Simulation summary

orthorhombic Mo7 Ti1 (space group Cmmm), niobium substituting for titanium (Nb_Ti), 1 out of 4 by GGA-PBEsol => DOS near E_F (about ±0.4 eV) 0.540 states/eV per atom
monoclinic ordered W0.5Mo0.5P1.5As0.5 (space group Cm), neutral missing tungsten atom (v_W), 36-atom host supercell by GGA-PBE => DOS near E_F (about ±0.4 eV) 0.345 states/eV per atom